DFT results

Crystal, Symmetry, Theory, Unit cell dimension a [Å], Lattice constant c [Å], Crystal density [g/cc], Mean nearest-neighbour distance [Å], Minimum first-shell coordination distance d_min of Sb [Å], Maximum distance from Sb to its first-shell neighbors [Å], measured
rhombohedral Sb, "R-3m, #166", PBEsol, 4.313, 11.03, 6.826, 2.920, 2.920, 3.291, "a = 4.31 Å (trigonal), density = 6.691 g/cm³ (trigonal, single crystal, 298 K)"